DFT results

Q: What does HSE06 give for the (Au_Si + Te_Si) complex in Si (charge 0, spin 1/2, about Cs symmetry, nucleus: Au with 3 Si at 2.35 to 2.38 Å and 1 Te at 2.75 Å, part of the defect and with the most spin) (remark: transition-metal guests' couplings missed their lab check; the orbital term is left out, and may be large)?
A: The A_iso(¹⁹⁷Au) is -45.3 MHz and the b(¹⁹⁷Au) (A_∥ = A_iso + 2b) is 20.6 MHz.